hexagonal Zn₂C in P6₃/mmc / LAK / calculated band-gap energy 0.00 eV
orthorhombic Al₄NP₂As in Pmm2, +1% uniaxial strain along [001] / DFT-r2SCAN (remark: doubtful) / total (electronic + ionic) dielectric constant 11.3